Simulation summary

## SiO2 on Si(001), Si dangling bond (backed by three Si, a model of the Pb1 centre) near the interface, 0.6 Å into the Si from interface 2, total charge 0, reaction: Si-H + H2S → Si-SH + H2
RPBE + transition-state theory with a kT/h prefactor results
remark: one path at one site in one model; not checked against measurements
log10 of the ZPE-corrected reverse rate constant in s⁻¹ at 125 °C: -8.6
log10 of the ZPE-corrected reverse rate constant in s⁻¹ at 400 °C: 0.4